Pt2NbGe (Pmma) was studied in r²SCAN, where its mean Bader atomic volume of platinum equals 19.3 Å^3, its mean Bader atomic volume of niobium equals 12.4 Å^3 and its mean Bader atomic volume of germanium equals 15.3 Å^3.
Within r²SCAN, AuClO$_2$Sr$_2$ (R$\bar{3}$m) is found to have an effective hole mass parallel to the ab plane of 6.8 mₑ.
Within r²SCAN, Zr4V4Ni3Ru (Amm2) is found to have a mean Bader atomic volume of zirconium of 15.0 Å^3, a mean Bader atomic volume of vanadium of 13.9 Å^3, a mean Bader atomic volume of nickel of 15.8 Å^3 and a mean Bader atomic volume of ruthenium of 23.1 Å^3.
Within r²SCAN, HfTiO4 (P21212) is found to have an electron effective mass m$_n$* (density of states) of 6.4 mₑ, an effective density of states for electrons at room temperature of 4.1e+20 per cm³, an energy difference between the first and second conduction bands of 0.00 eV, a m$_h$* of 2.9 mₑ, a m*$_{DOS}$,h of 3.1 mₑ and an effective density of states in the valence band at room temperature of 1.4e+20 per cm³.